Calculated properties

We ran r²SCAN molecular dynamics on the recoil ejection of Cl from the surface of initially bare Cu(111), then modified (added Cl: 9.1 per nm²) (kick along the outward normal to the Cl atom, which has 3 Cl-Cu bonds to the surface and is outermost, 0.66 nm² cell at 0 K, one trajectory after a recoil of 3.021 eV) and found that its kinetic energy of the Cl along the normal (at 14.62 fs) is 2.32 eV, its kinetic energy of the Cl along the normal (at 28.21 fs) is 1.61 eV, its kinetic energy of the Cl along the normal (at 48.31 fs) is 1.01 eV, its kinetic energy of the Cl along the normal (at 73.52 fs) is 0.65 eV and its kinetic energy of the Cl along the normal (at 100.31 fs) is 0.49 eV.